1. monoclinic (P21/c) HfO2, clamped to the polar phase's (011) plane at -1% biaxial strain, in its own lowest orientation: r2SCAN+rVV10 mean Z* of Hf 5.17 e, mean Z* of O -2.58 e
2. monoclinic Hf$_{0.5}$Zr$_{0.5}$O$_2$ (P21/c), epitaxial constraint: polar phase (101), biaxial strain -1%, orientation of lowest energy for this phase, 1 SQS, Hf$_{16}$Zr$_{16}$O$_{64}$: r2SCAN+rVV10 (remark: the monoclinic phase is strongly distorted) mean Z* of Hf 5.29 e, mean Z* of Zr 5.35 e, mean Z* of O -2.66 e